PBEsol with spin–orbit coupling + Landauer transport run on B solute at a symmetric Σ11 (332)/[1-10] tilt boundary in BCC W, solute in interstitial positions, 4.25 per nm² of boundary area (remark: the same calculation in r2SCAN missed its lab check on pure metals' clean boundaries; the functionals differ widely on the added resistance; may not be converged) finished: specific resistance added to the clean boundary's = -0.1 fΩ m², specific resistance = 1.86 fΩ m², mean electron reflection probability = 59.5 %, Landauer conductance per area = 0.3194 ×10¹⁵ S/m²
r2SCAN+rVV10 run on Y adatom on bare MgO(100) (remark: this method missed its lab check on metal adatoms) finished: adsorption energy from the free atom (negative if bound) = -1.827 eV
rev-vdW-DF2 run on surface reaction HfI* ⟶ Hf* + I* on the Hf/N-terminated HfN(100) slab (remark: this method puts whole depositions too far uphill) finished: reaction energy (each species adsorbed separately) = 0.52 eV
LAK ΔSCF on r2SCAN geometries run on indium gallium oxide (amorphous, 1 In per 1 Ga), Ga atom (neighbours O at 1.87, 1.87, 1.95, 1.98 and 2.20 Å; nearest metal Ga at 2.89 Å; 2.14 Å from the defect) at an O vacancy (charge +2; the missing O was bonded to 2 In and 2 Ga; nearest metals Ga at 2.0 Å, Ga at 2.1 Å, In at 2.4 Å, In at 2.5 Å and Ga at 3.2 Å) (remark: not checked against measurements; a learned potential made the glass; without the cell's charged background, about 0.2 eV higher per unit of positive charge) finished: core-level Ga 2p binding-energy shift (relative to its element's mean in the defect-free film) = 0.12 eV
DD-r2SCAN run on zinc-blende gallium monoarsenide [No. 216], tellurium-vacancy pair (TeAs–VAs), μ_tot(q = +1) = 1 μB, μ_tot(q = 0) = 0 μB (remark: one charge is never the lowest (negative U); such values missed their lab check) finished: relaxation energy (charge 0, from the geometry of charge +1) = 0.50 eV
HSE06 on r2SCAN geometries run on carborundum [No. 186], Si_C at the Si core of the basal 90° Shockley partial, 4H polytype, Burgers vector 1/3⟨1-100⟩, line along ⟨11-20⟩, glide plane (0001), core structure: glide set, with the double-period reconstruction, one defect per 12.3 Å of line (remark: not checked against measurements) finished: most stable charge state (at the core, Fermi level at mid-gap) = 0.00 e, most stable charge state (in the bulk, Fermi level at mid-gap) = 0.00 e, transition level above the bulk valence band (+1/0, at the core) = 0.64 eV, transition level above the bulk valence band (+1/0, in the bulk) = 0.29 eV
HSE06 ΔSCF on r2SCAN+rVV10 geometries run on α-cristobalite SiO2 (101) with silanol number αOH = 4.9 nm⁻² (single silanols), C atom (in a molecule with no bond to the surface; bonded to O and 2 C; one of 2 alike) of intact adsorbed hexafluoroacetylacetone (enol), adsorbed at a surface density of 0.61 × 10¹⁴ per cm² (remark: not checked against measurements; less sure, as electrons probably drifted into a level that the hole pulls down) finished: core-level C 1s binding-energy shift (relative to C bonded to O and 2 C in gaseous Hhfac, a mean over 2 such atoms) = -0.20 eV
RPBE//rev-vdW-DF2 run on the reaction CH3OH* → CH3O* + H* on Ru(10-15) precovered with 2.2 tmm per nm², 1.35 nm² cell, tmm: trimethylenemethane (remark: the layer has a lower arrangement that the search missed; counts from the reactant's rearranged layer; the top may be too high, as its layer is in a higher form than the reactant's; the search may have missed a lower arrangement of the layer; any barrier to entering the layer is left out) finished: energy of the transition state relative to the gas-phase reactant = 0.22 eV
HSE06 run on defect complex of an oxygen vacancy and an added nitrogen atom near the a-SiO2/a-InGaZnO4 heterointerface, a-InGaZnO4 side of interface 1, d = 0.8 Å (remark: one site in one model; a lower structure may be missing; includes a wider rearrangement of the stack; an unsure charge correction; not checked against measurements) finished: passivation reaction energy (negative if exothermic) exchanging atoms with N2 molecules (Fermi level at mid-gap of amorphous InGaZnO4) = -1.24 eV, passivation reaction energy (negative if exothermic) from NH3, releasing 3/2 H2 (Fermi level at mid-gap of amorphous InGaZnO4) = -0.12 eV
r2SCAN molecular dynamics run on initially clean Cu(111) with 1.5 H atoms added per nm², recoil ejection of H from the surface, outward normal impulse on an outermost hydrogen atom bound to the surface via 3 copper neighbors, 0.66 nm² simulation cell at 0 K (remark: not checked against measurements) finished: outward kinetic energy left to the H once it has escaped (estimated after a recoil of 2.719 eV) = 0.07 eV, outward kinetic energy left to the H once it has escaped (estimated after a recoil of 4.003 eV) = 1.35 eV
G0W0@ωB97X-D3(BJ)//ωB97X-D3(BJ) run on gaseous Ta(NtBu)(NEt2)2, name: (tert-butylimido)bis(diethylamido)tantalum (remark: not checked against measurements) finished: binding energy of occupied level 31 (counted from the highest, with levels of like energy grouped) = 27.2 eV
r2SCAN run on titanium carbosilicide [No. 194], bound O–vacancy pair, with the vacancy on the Ti site,, O at V_Ti, lowest-energy of the inequivalent Ti sites, CN = 3 Ti, one Si shifted from its own sublattice to an Ti site, E_f of V_Ti included, μ_O from O2 gas, μ_Ti from pure Ti (remark: not checked against measurements) finished: solution energy (without zero-point energy) = 0.80 eV, solution energy (with zero-point energy) = 0.83 eV
HSE06 run on H_i near the Al2O3/Al0.25Ga0.75N(0001) interface, a-Al2O3 on N-face Al0.25Ga0.75N(000-1), interface 2, 4.6 Å into the a-Al2O3, 1 O neighbours for q = +1, 2 Al for q = -1 (remark: one site in one model; one charge is only metastable; its depth differs with its charge; this method missed its lab check) finished: transition level above valence band of Al0.25Ga0.75N (+1/0) = 4.93 eV, transition level below conduction band of Al0.25Ga0.75N (+1/0) = -1.22 eV, transition level above valence band of amorphous Al2O3 (+1/0) = 5.59 eV, transition level below conduction band of amorphous Al2O3 (+1/0) = -0.16 eV
r2SCAN on r2SCAN+rVV10 geometries run on adsorbate-free Ta(110), C atom (bonded to 2 H, O and C) of intact adsorbed EtOH, adsorbed at a surface density of 0.81 × 10¹⁴ per cm² (remark: at best metastable, as a reacted form is lower) finished: Bader charge of C (ground state) = 0.44 e, Bader charge of C (with the core hole, counting its charge) = -0.73 e, adsorbate's gain of Bader electrons with the core hole (which overstates the charge transfer) = 0.58
LAK on r2SCAN geometries run on Sc-substituted InGaZnO4 (R3m, 11.1% of the Zn sublattice, 1.4×10²¹ cm⁻³), host crystal with unmixed Ga and Zn layers at its undoped r2SCAN lattice constants, regularly spaced neutral dopants, without spin-orbit effects (remark: not checked against measurements) finished: Fermi level above the conduction band edge = 1.278 eV
r2SCAN ΔSCF on r2SCAN+rVV10 geometries run on clean C54-TiSi2(001), N atom (bonded to 2 C, and to Ti of the surface; one of 2 alike) of intact adsorbed Sn(NMe2)4, adsorbed at a surface density of 0.64 × 10¹⁴ per cm² (remark: its lab check passed, but had no case like this; the thin slab distorts; the surface is metastable, as it has a lower form; partly dissociated, with a bond stretched by over 18%; at best metastable, as a reacted form is lower) finished: core-level N 1s binding energy (from the Fermi level, calibrated to one measured line) = 397.99 eV